compound, system, functional, remark, result
zinc blende gallium(III) arsenide, "defect pair of carbon replacing arsenic and antisite gallium on the arsenic sublattice, charge 0, spin 1/2, about Cs symmetry, nucleus: As with 4 Ga at 2.46 to 2.48 Å, 3.79 Å from the atom with the most spin, mean of 2 alike", HSE, probably depends on the cell's size; the isotropic part lacks core polarization; in a test radical the isotropic part was over 25% off the all-electron value, isotropic ⁷⁵As hyperfine coupling a 20.8 MHz; axial ⁷⁵As hyperfine coupling b (A∥ = a + 2b) 11.0 MHz
"Al(C2H5)3* dissociation to Al(C2H5)2* and C2H5* on Al-precovered, Al-terminated Al3Ta(110) (17.2 added atoms/nm²)", 1.4 nm² cell, harmonic transition-state theory on RPBE//rev-vdW-DF2, "the surface itself rearranges; may be too fast, as any rise to the separated fragments isn't counted", log10 of the reaction probability per collision from the gas (300 °C) -9.6
amorphous In-Ga-Zn oxide (In:Ga:Zn = 1:3:2), "Zn atom (bonded to 4 O; to 5 O without the defect; 2.35 Å from the defect) at an O vacancy (charge +2; the missing O was bonded to 3 Ga and 1 Zn; nearest metals Ga at 2.1 Å, Ga at 2.3 Å, Ga at 2.3 Å, Zn at 2.4 Å and Ga at 3.0 Å)", LAK on r2SCAN geometries, such values missed their lab check; a learned potential made the glass, quadrupole coupling C_Q of ⁶⁷Zn 19.2 MHz
lattice diffusion of Cl in fcc Cu, -, GGA-PBEsol, the same calculation in r2SCAN missed its lab check, migration barrier of the pair of substitutional Cl and a vacancy on Cu sites 1.12 eV
H_i in amorphous InGaZnO4, -, r²SCAN, "a learned potential made the glass; the activation energy is too high, to judge by measurements", standard deviation over samples of the long-range migration barrier from the deepest site (charge +1) 0.13 eV
reaction Ru(chd)(CO)3* → Ru(chd)(CO)2* + CO* on Al-terminated RuAl(100) precovered with 22.3 Ru per nm², "1.61 nm² cell, chd: 1,3-cyclohexadiene", rev-vdW-DF2, "this method missed its lab check on clean surfaces' barriers; the barrier may be too high, as the path starts above the reactants' lowest state; the search may have missed a lower arrangement of the layer", energy of the transition state relative to the gas-phase reactant -4.91 eV
aqueous cleavage of the Si-O bond of Si(OSiH3)2(O⁻)-OSiH3 (a cluster model of SiO2 in an alkali) by acid hydrolysis with H3O⁺, "3 further explicit waters, etchant at 1 mol/L, associative path", ωB97M-V/C-PCM//B3LYP-D4, this method missed its lab check, "Gibbs energy of the reactant complex relative to the separated reactants (25 °C) -81.0 kJ/mol; Gibbs energy of the first intermediate relative to the separated reactants (adduct, 25 °C) -45.7 kJ/mol; Gibbs energy of the second intermediate relative to the separated reactants (adduct, 25 °C) -11.0 kJ/mol; Gibbs energy of the third intermediate relative to the separated reactants (adduct, 25 °C) -28.9 kJ/mol; Gibbs energy of the fourth transition state relative to the separated reactants (Si-O breaks, 25 °C) -27.4 kJ/mol; Gibbs energy of the product complex relative to the separated reactants (25 °C) -72.0 kJ/mol"
a-In–Ga–Zn–O with cation ratio In:Ga:Zn = 1:2:1, "O atom (bonded to 2 In and 1 Ga; 3.00 Å from the defect) at an O vacancy (charge +2; the missing O was bonded to 2 In and 1 Ga; nearest metals Ga at 2.4 Å, In at 2.4 Å, In at 2.4 Å, Zn at 3.0 Å and In at 3.6 Å)", r²SCAN, such values missed their lab check; a learned potential made the glass, quadrupole coupling C_Q of ¹⁷O 6.40 MHz; field-gradient asymmetry η 0.46